DFT results

| Crystal | Symmetry | Functional | Remark | Energy of mixing ΔE_mix (reference states: LaPt2Au and LaPt2Cu, both in space group P4/mmm) [meV atom⁻¹] |
|---|---|---|---|---|
| La3Pt6CuAu2 | C2/m, no. 12 | PET-OMat-S (machine-learned potential) | doubtful | 2.686 |